DFT results

With HSE06, we obtain for Tl-site In (In_Tl) in NaMoTl2F6 (Fm-3m) (site fraction 1/6) a calculated maximum bandgap in the neighbourhood of the Fermi energy of 2.703 eV, a calculated energy of the lowest unoccupied state relative to the highest occupied state of 2.703 eV, a net spin magnetization integrated over the cell of 9 μB and a maximum local spin moment of 1.988 μB.